Computed values

Q: What does r2SCAN+rVV10 give for the (10-14) surface of ternary skutterudite Ge3Ir2S3 in R-3?
A: The surface formation energy is 1.6 J/m².

Q: What does r2SCAN+rVV10 give for RbSc(SO4)2 in P-3m1?
A: The average volume per atom is 15 Å3/atom.